DFT results

formula; symmetry; theory; remark; ΔH_mix from the P63/mmc end members Ru and Pt [meV/atom]
RuPt3; Imm2; LDA; doubtful: it includes the strain energy of another functional's geometry; 52.36
RuPt; C2/m; PBE; doubtful: it includes the strain energy of another functional's geometry; 52.82